Calculated properties

Formula; Symmetry; System; Functional; Remark; Result
rock salt YAs; -; (001) surface, 14.6-Å-thick slab; DFT (PBE); -; surface formation energy 0.65 J/m2
1T-HfSe2; P-3m1; Lu substituting for Hf, 1 in 9; PBE+D3(BJ); -; energy of substitution -0.11 eV
Rb₂PtS₂ (rubidium platinum sulfide); Immm, #71; Au atom occupying a Pt lattice site (Au_Pt), 25% Au doping; DFT (PBE); -; "net spin magnetization integrated over the cell 0.999 μB; maximum atom-resolved spin moment 0.264 μB"
wurtzite AlAs; P6₃mc, #186; neutral missing As atom (V_As), 48-atom supercell, As-rich conditions; DFT (PBE); -; energy of formation 4.11 eV
CdInAlO4; R3m; -; PBE+D3; -; CBM effective mass 0.23 m₀
ordered AlP₀.₄As₀.₆; I-4m2, #119; (100) surface, 5.9-Å-thick slab; DFT (PBEsol); -; surface formation energy 0.93 J/m2
bcc Fe; Im-3m; (111) surface, 8.1 Å film; DFT (PBEsol); -; "spin polarization P close to the Fermi level 12.31 %; maximum atom-resolved spin moment 2.746 μB"
InGa3Te4; I422; -; DFT (LDA); -; highest zone-center phonon frequency of the computed cell 224.1 cm-1
InTe; R3m; sheet, 3 layers; PBE+D3; doubtful; CBM effective mass 0.12 m₀
ordered InTe₀.₅Se₀.₂₅S₀.₂₅; Pm, #6; sheet, N = 2 layers; PBE+D3(BJ); -; ionisation energy 5.30 eV
ordered AlAs₀.₅Sb₀.₅; R3m, #160; (11-20) surface, 14.6-Å-thick slab; revTPSS; -; conduction band minimum below the vacuum level 4.50 eV
MgScGaO₄ (magnesium scandium gallium oxide); R3m, #160; (11-20) surface, 8.2-Å-thick slab; DFT (PBEsol); -; theoretical VBM–CBM gap 3.02 eV